Within r²SCAN, an O atom (bonded to 4 In; 3.13 Å from the defect) at an O vacancy holding two H (charge +2; as one H on metal and a hydroxyl; the missing O was bonded to 4 In; nearest metals In at 1.9 Å, In at 2.4 Å, In at 2.5 Å, In at 2.9 Å and Zn at 3.5 Å) in amorphous In-Zn oxide (In:Zn = 2:1) (remark: not checked against measurements; a learned potential made the glass; without the cell's charged background, about 0.2 eV higher per unit of positive charge; with the core hole its sign may differ) is found to have an initial-state chemical shift of the O 1s binding energy from its mean in the defect-free film of -0.19 eV and an initial-state O 1s core-level binding energy shift relative to the same atom in the defect-free structure of 0.20 eV. Within PBEsol ΔSCF on r²SCAN+rVV10 geometries, a C atom (in a molecule with no bond to the surface; bonded to H, 2 C and Ru; one of 4 alike) of intact adsorbed tricarbonyl(1,3-cyclohexadiene)ruthenium on hydroxylated α-Al2O3(0001), with 15.3 bridging OH per nm² (coverage 0.73 per nm²) (remark: its lab check passed, but had no case like this) is found to have a binding energy Eb of the carbon 1s level with respect to the vacuum level of the surface without adsorbates (calibrated to one measured line) of 289.39 eV. Within TASK on r²SCAN+rVV10 geometries, a short-circuited TiN(111)/Hf0.5Zr0.5O2(001)/TiN(111) capacitor with a polar Pca2_1 film and Ti-terminated electrodes (ordered-alloy film 8 cation planes thick, rock-salt TiN strained to match it, abrupt single-domain model, polarization from the cubic fluorite reference, top interface with Pt taking the metal sites of the electrode's first plane, P pointing away from the top interface) (remark: not checked against measurements; an electrode reconstructed; the film became distorted at an interface; the reference film became distorted at an interface) is found to have a ΔSBH_n (top interface, relative to unmodified) of 1.88 eV. Within HSE, N on O's site next to Sr on Hf's site in HfZrO4 [Pc] (polar orthorhombic phase, Hf and Zr in alternate (001) planes, charge +2, spin 1/2, on the O site with 2 Hf and 1 Zr at a mean 2.11 Å, about C1 symmetry, nucleus: N with 2 O at 1.32 to 1.35 Å, 1 Zr at 2.23 Å, 1 Sr at 2.53 Å and 1 Hf at 2.65 Å, part of the defect and with the most spin) is found to have a Np↑ − Np↓ in the atom's PAW sphere of 0.410 electrons. Within RPBE, a single Zr adatom at a close-packed step of fcc Co(100) is found to have an E_step − E_terrace (adatom at the lower step edge) of -0.519 eV. The reaction HI(g) → I(surface) + 1/2 H2(g) on CoSi2(111) with Si–Co–Si trilayer termination and 0.9 I atoms nm⁻² adsorbed on the initially clean surface (lateral cell area of 1.10 nm²) was studied in r²SCAN+rVV10 (remark: not checked against measurements), where its average ΔE of reaction over the coverage range from zero to the present coverage equals -1.62 eV. Within RPBE on r²SCAN geometries, interstitial Cr in NbB2 [P6/mmm] (remark: not checked against measurements; it pushes an atom of B off its site) is found to have a Cr defect formation energy (reference: elemental bulk Cr) of 6.83 eV. Within HISS, a sodium–vacancy defect pair (Na_Zn–v_O) in B4 zinc oxide (overall spin moment 0 μB when the defect charge is +1, 1 μB when it is 0) (remark: one charge is never the lowest (negative U); such values missed their lab check) is found to have a vertical defect-to-conduction-band transition energy, initial charge 0 of 1.82 eV and a vertical emission energy for radiative hole capture at charge state 0 of 1.64 eV. An O atom (bonded to 4 In; 3.01 Å from the defect) (the higher in coupling of 2 such) at an O vacancy holding one H (charge +1; as H on metal; the missing O was bonded to 4 In; nearest metals In at 2.3 Å, In at 2.4 Å, In at 2.5 Å, In at 2.5 Å and In at 3.0 Å) in amorphous form of In2O3 was studied in HSE06 on r²SCAN geometries (remark: such values missed their lab check; a learned potential made the glass), where its ¹⁷O C_Q equals 3.35 MHz. Within r²SCAN+rVV10, a shorted capacitor of wurtzite Al0.67Sc0.33N (0001) on Mo(110) and under Ti-ended TiN(111) (8 cation planes thick, ordered alloy with zigzag chains of the rarer cation, bcc Mo and rock-salt TiN strained to fit the film, abrupt single-domain model, polarized toward the top interface, at the interface that the polarization points away from) (remark: not checked against measurements; the top electrode is strained by up to 5.6%) is found to have a film–electrode spacing, measured from the outermost cations to the first electrode plane of 2.55 Å, a buckling of the interfacial electrode plane of 0.28 Å, a σ_Bader (electrode half next to the interface) of 3.39 e/nm², a mean N Bader charge (outermost N sites of the film) of -2.01 e and a maximum N–cation rumpling at the film's termination (positive for N outward) of 0.87 Å. the addition RuOF4(g) + SiH4(g) → RuH(SiH3O)F4(g) was studied in r²SCAN-D4//ωB97X-D3(BJ) (remark: not checked against measurements; spin-contaminated; a species has a lower, rearranged form), where its heat of reaction ΔH at 298 K equals 26.6 kJ/mol. The reaction In-O-H* + SiCl4 → In-O-SiCl3* + HCl (next cycle's ligand exchange; following O-H* + InMe3 → O-InMe2* + CH4 and then O-InMe2* + H2O → O-InMe(OH)* + CH4 and then O-InMe(OH)* + H2O → O-In(OH)2* + CH4; the grafted In is bonded to one O and one OH of the surface) on (101) surface of α-cristobalite SiO2 with 4.9 Q³ silanols per nm² (periodic cell with a 1.63 nm² cross section) was studied in HSE06-D3(BJ)//r²SCAN+rVV10 with a ωB97M-V cluster correction (remark: not checked against measurements; the starting surface has a lower form), where its reactant adsorption energy (negative if bound) equals -0.56 eV. Within PBEsol on rescaled r²SCAN geometries, mode I cleavage on (311) in carbon [Fd-3m] (cleaved between atomic layers spaced 0.80 Å apart) (remark: not checked against measurements; may be of another magnetic state) is found to have a relaxed W_sep (1×1 cell, total for the two surfaces) of 12.81 J/m2, a rigid decohesion energy (sum over both surfaces, no relaxation) of 15.79 J/m2 and a σ_max of the rigid traction–separation curve (estimated at the r²SCAN peak position) of 184.1 GPa. The reaction O-H* + WF6 → O-WF5* + HF (first ligand exchange) on β-Si3N4(0001) with 6.0 OH and 6.0 NH per nm² (1.50 nm² cell) was studied in r²SCAN+rVV10 (remark: this method missed its lab check on barriers; a lower path may exist; other bonds change too), where its E(TS) − E(adsorbed reactants) equals 1.15 eV and its overall energy barrier including desorption (largest rise from any state to a subsequent one) equals 1.15 eV. gas-phase ligand exchange between ScH2Br and SiH4 to form ScH3 and SiH3Br was studied in collision-limit rate theory on PBE0-D3(BJ)//ωB97X-D3(BJ) (remark: not checked against measurements; no saddle was found, and the real rate may be far lower), where its log10 of the upper-bound bimolecular rate constant in cm³/(molecule·s) at 100 °C (high-pressure limit) equals -30.2, its log10 of the upper-bound bimolecular rate constant in cm³/(molecule·s) at 200 °C (high-pressure limit) equals -25.8, its log10 of the upper-bound bimolecular rate constant in cm³/(molecule·s) at 300 °C (high-pressure limit) equals -22.9 and its log10 of the upper-bound bimolecular rate constant in cm³/(molecule·s) at 400 °C (high-pressure limit) equals -20.8. Within r²SCAN with half a core hole, an O atom (neighbours Ga at 1.81 Å (which has 4 O), In at 2.10 Å (5 O), In at 2.18 Å (5 O), In at 2.61 Å (6 O)) in non-crystalline In–Ga–Zn oxide with [In]:[Ga]:[Zn] = 3:2:1 (quenched sample no. 1, free of defects, convolved with a 1 eV broadening function, energies calibrated on the observed peak of ZnO) (remark: such values missed their lab check; a learned potential made the glass) is found to have an O K-edge absorption onset at a cross section of 0.25 Mb of 531.77 eV, an O K-edge XAS intensity-weighted average energy (IWAE, 528–548 eV) of 538.95 eV, an oxygen K-edge absorption peak energy (1st of 4 peaks) of 533.7 eV, a hν at the 2nd of 4 O K-edge absorption maxima of 536.8 eV, an O K-edge absorption peak energy (3rd of 4 peaks) of 540.1 eV and a photon energy of the 4th of 4 absorption maxima at the oxygen K edge of 542.7 eV. Sn on P's site in zinc-blende GaP [F-43m] (net spin 1 μB at charge 0 and 0 μB at charge -1) was studied in HISS (remark: such barriers missed their lab check, and real ones can be far lower), where its activation barrier for capture of an electron at charge 0, Marcus model equals 2.17 eV and its Eb (Marcus), hole capture, q = -1 equals 0.13 eV. Within r²SCAN on r²SCAN+rVV10 geometries, a surface N atom (bonded to H and 2 Hf, and to Mo of the adsorbate; 0.1 Å above the adsorbate-free surface's top heavy atom) beside the adsorbed product of the step N-H* + MoO2Cl2 → N-MoO2Cl* + HCl on aminated monoclinic HfO2(001) (bridging NH2: 3.8 nm⁻², bridging OH: 3.8 nm⁻²) (surface coverage 0.95 nm⁻²) (remark: the surface is metastable, as it has a lower form; the product may have lower forms) is found to have an initial-state Bader charge of N (no core hole) of -1.40 e and a N Bader charge (core-hole state, incl. hole charge) of -1.29 e. Within r²SCAN, diffusion of the As_Si-v_Si complex in 3C-silicon carbide (path: the lowest for long-range travel, charge 0) (remark: not checked against measurements) is found to have a migration energy barrier of 4.36 eV. The band of the skeletal bend at C bonded to two C, N and two W (mixed with the skeletal bend at CH bonded to two C and two W; skeletal bend at CH bonded to two C and W; the highest in wavenumber of 3 such; one mode per cell) at the reacting site after the step aniline → NHPh* + H* (aniline dissociates at a bond to H) on bare W(110) surface (lateral cell size 1.1 nm²) was studied in rev-vdW-DF2 (remark: such values missed their lab check in r2SCAN+rVV10; the product may have lower forms), where its harmonic frequency equals 486 1/cm. An In atom (bonded to 6 O at 2.08 to 2.38 Å) in non-crystalline In–Ga–Zn oxide with [In]:[Ga]:[Zn] = 5:1:6 (melt-quench model no. 5, without defects) was studied in r²SCAN with semicore states (remark: such values missed their lab check, which had only other elements; a learned potential made the glass), where its ¹¹⁵In C_Q equals 178 MHz. Within DD-r²SCAN, a zirconium interstitial in monoclinic zirconia [P21/c] (overall spin moment 0 μB when the defect charge is +2, 1 μB when it is +1) is found to have a configuration coordinate displacement ΔQ for the +2/+1 transition of 1.90 amu^½ Å and a maximum atomic displacement between charge states +2 and +1 of 0.12 Å. Within RPBE//r²SCAN+rVV10, the removal of one surface atom as SiCl(g) on clean (2×2) adatom-reconstructed Si(111) surface, with rest atoms, after uptake of 7.8 Cl atoms/nm² (lateral cell area of 1.53 nm²) (remark: not checked against measurements; a rebuilt layer, which a real surface needn't reach; an upper bound) is found to have a removal energy of the most easily removed site found, with surface species providing any ligands of 3.52 eV. the gas-phase ligand exchange Ti(CH3)2Cp2 + Zn(C2H5)2 → Ti(C2H5)(CH3)Cp2 + Zn(C2H5)(CH3) was studied in transition-state theory with Eckart tunneling on ωB97M-V//ωB97X-D3(BJ) (remark: not checked against measurements), where its log10 of the reaction efficiency k/k_coll at 100 °C in the high-pressure limit equals -21.5, its log10 of the reaction efficiency k/k_coll at 200 °C in the high-pressure limit equals -18.6, its log10 of the reaction efficiency k/k_coll at 300 °C in the high-pressure limit equals -16.7 and its log10 of the reaction efficiency k/k_coll at 400 °C in the high-pressure limit equals -15.4. the reaction Al(N(CH3)2)2(Cp)* → Al(N(CH3)2)2* + (Cp)* on Al/Cu-terminated η2-CuAl(001) (axes b < c < a) was studied in optB88-vdW//rev-vdW-DF2 (remark: the same calculation in rev-vdW-DF2 missed its lab check; the barrier may be too low, as DFT didn't follow the whole path), where its apparent activation barrier, referenced to the gas-phase reactant equals -2.55 eV. a 2-atom Pt cluster on monolayer MoTe2 (lowest form found, unreacted with the surface) was studied in rev-vdW-DF2 (remark: the same calculation in r2SCAN+rVV10 missed its lab check), where its Eb = [n E_adatom/slab − E_cluster/slab − (n − 1) E_slab]/n equals -0.01 eV, its energy to remove one atom from the cluster as an isolated adatom equals -0.02 eV and its E_f/atom, referenced to the bulk metal equals 2.40 eV. vanadium trialuminide [I4/mmm] (D022 structure, [100] tensile loading, all other stress components relaxed to zero) was studied in r²SCAN (remark: run without spin, though a magnetic state lies lower at the highest stress; past the first instability in r2SCAN), where its length of the most stretched V–Al bond at 13.8% tensile strain equals 3.022 Å, its length of the most stretched V–Al bond at 15% tensile strain equals 3.050 Å, its length of the most stretched V–Al bond at 15.6% tensile strain equals 3.065 Å, its length of the most stretched V–Al bond at 16.2% tensile strain equals 3.089 Å and its length of the most stretched V–Al bond at 17.5% tensile strain equals 3.171 Å. Within r²SCAN+rVV10, zinc blende ZnO with Na on 16.7% of the cation sites and Ga on 16.7% of the cation sites (stress-free, one quasi-random Zn32Na8Ga8O48 cell) is found to have an average effective coordination number of O of 3.6 and a mean O bond length of 1.954 Å. O-site C near the a-SiO2/a-InGaZnO4 interface (2.5 Å into the a-InGaZnO4 from interface 2) was studied in HSE (remark: one site in one model; a metastable level; the glass itself may hold the carrier; includes a wider rearrangement of the stack; its depth differs with its charge; this method missed its lab check), where its thermodynamic transition level ε(+1/0) relative to the valence band maximum of amorphous InGaZnO4 equals 2.20 eV and its thermodynamic transition level ε(-1/-2) relative to the valence band maximum of amorphous InGaZnO4 equals 1.72 eV. Within r²SCAN on HSE06 geometries, Al on Ge's site in α-quartz GeO2 [P3121] (charge 0, spin 1/2, about C1 symmetry, nucleus: Ge with 4 O at 1.72 to 1.82 Å, 1.82 Å from the atom with the most spin) (remark: HSE06, which gave the structure, may spread the hole too far) is found to have a ⁷³Ge quadrupolar coupling constant of -31.1 MHz and a spin density integrated over the atom's Voronoi cell of -0.009 electrons. the reaction HCOOH* + O* → HCOO* + OH* on Ru(10-15) precovered with 8.9 O per nm² (1.35 nm² cell) was studied in r²SCAN+rVV10//rev-vdW-DF2 (remark: the same calculation in rev-vdW-DF2 missed its lab check on clean surfaces' barriers; the layer rearranges into a higher form than its reference, and a lower one may exist; the search may have missed a lower arrangement of the layer; a lower minimum lies just before the saddle), where its activation energy relative to the separately adsorbed reactants equals 0.00 eV. the reaction HCOOH* → CHOH* + O* on Mo(110) with 1.1 toluene per nm² preadsorbed (simulation cell of 1.75 nm² in the surface plane) was studied in rev-vdW-DF2 (remark: this method missed its lab check on clean surfaces' barriers), where its forward barrier Ea,fwd, referenced to the adsorbed reactant equals 0.48 eV and its ETS − E(separately adsorbed products) equals 1.51 eV.